* Tl3YSe3 [P21/m]: r2SCAN+rVV10 computed lowest direct bandgap 1.76 eV, computed energy gap including spin-orbit interaction 0.91 eV
* LiMnTiF6 [P321]: hybrid DFT (HSE06) computed lowest direct bandgap 3.38 eV
* Li2CaUSe4 [P2/m]: hybrid DFT (HSE06) computed lowest direct bandgap 2.51 eV
* Na4MoO5 [I4]: hybrid DFT (HSE06) computed lowest direct bandgap 4.41 eV, computed energy gap including spin-orbit interaction 4.38 eV
* Ag2CdSiTeSe3 [Cm]: GW (G0W0@r2SCAN) computed lowest direct bandgap 1.38 eV, spectral weight of the quasiparticle peak at the VBM 0.76, Z_CBM 0.79, computed energy gap including spin-orbit interaction 1.33 eV, computed lowest direct energy gap with spin–orbit effects 1.33 eV
* Ag2Zr3OF12 [R-3m]: hybrid DFT (HSE06) computed lowest direct bandgap 5.18 eV, computed energy gap including spin-orbit interaction 5.04 eV
* C15H13BrO5S [P-1]: hybrid DFT (HSE06) computed lowest direct bandgap 3.43 eV, computed energy gap including spin-orbit interaction 3.39 eV
* NaTl2SbO6 [R3]: hybrid DFT (HSE06) computed lowest direct bandgap 1.75 eV, computed energy gap including spin-orbit interaction 1.71 eV, computed lowest direct energy gap with spin–orbit effects 1.72 eV
* Li3Co(BO3)2 [P-1]: hybrid DFT (HSE06) computed lowest direct bandgap 3.08 eV
* C4H5N3O5 [Cmc2_1]: hybrid DFT (HSE06) computed lowest direct bandgap 3.73 eV, computed energy gap including spin-orbit interaction 3.71 eV
* CuMgPdF6 [P4_2nm]: hybrid DFT (HSE06) computed lowest direct bandgap 3.59 eV
* Sr5CaO6 [C2/m]: hybrid DFT (HSE06) computed lowest direct bandgap 4.95 eV, computed energy gap including spin-orbit interaction 4.82 eV
* Cd4TeSeS2 [I-42m]: r2SCAN+rVV10 computed lowest direct bandgap 1.09 eV, computed energy gap including spin-orbit interaction 0.95 eV
* Cs2CuAuH6 [I4/mmm]: hybrid DFT (HSE06) computed lowest direct bandgap 3.19 eV, computed energy gap including spin-orbit interaction 3.03 eV, computed lowest direct energy gap with spin–orbit effects 3.22 eV
* Lu(OH)2Cl [P2_1/m]: hybrid DFT (HSE06) computed lowest direct bandgap 6.38 eV, computed energy gap including spin-orbit interaction 6.36 eV
* Ag3AsSe3 [R3c]: GW (G0W0@r2SCAN) computed lowest direct bandgap 2.06 eV, spectral weight of the quasiparticle peak at the VBM 0.77, Z_CBM 0.78, computed energy gap including spin-orbit interaction 1.63 eV, computed lowest direct energy gap with spin–orbit effects 2.05 eV
* Na3Cd2RuO6 [C2/m]: hybrid DFT (HSE06) computed lowest direct bandgap 2.52 eV
* RbTl2VCl5 [Immm]: r2SCAN+U+rVV10 computed lowest direct bandgap 2.71 eV, computed energy gap including spin-orbit interaction 2.45 eV
* LiAgThSe3 [Cmcm]: hybrid DFT (HSE06) computed lowest direct bandgap 2.66 eV, computed energy gap including spin-orbit interaction 2.36 eV, computed lowest direct energy gap with spin–orbit effects 2.63 eV
* Zn2Sn2SbAs3 [C2]: GW (G0W0@HSE06) computed lowest direct bandgap 0.62 eV, spectral weight of the quasiparticle peak at the VBM 0.76, Z_CBM 0.77, computed energy gap including spin-orbit interaction 0.52 eV, computed lowest direct energy gap with spin–orbit effects 0.52 eV
* AcScUO6 [P-31c]: hybrid DFT (HSE06) computed lowest direct bandgap 3.97 eV, computed energy gap including spin-orbit interaction 3.74 eV, computed lowest direct energy gap with spin–orbit effects 3.74 eV
* Cs2PdSb2 [Cmcm]: r2SCAN+rVV10 computed lowest direct bandgap 1.12 eV, computed energy gap including spin-orbit interaction 0.94 eV
* Zn4MnOS4 [Cm]: hybrid DFT (HSE06) computed lowest direct bandgap 2.60 eV
* KNa3F4 [Cmmm]: DFT (r2SCAN) computed lowest direct bandgap 6.87 eV